Computed values

## InAl6Sb3As4 (C2/m), at 2 GPa
HSE results
cell volume per atom: 20 A^3/atom

## Hf2TiC3 (I4/mmm)
r²SCAN results
300 K lattice-scattering resistivity in the basal plane: 22.24 μΩ·cm
ρ_c (phonon-limited, 300 K): 19.47 μΩ·cm
electron-phonon coupling constant λ: 0.250
300 K electron mean free path: 15.96 nm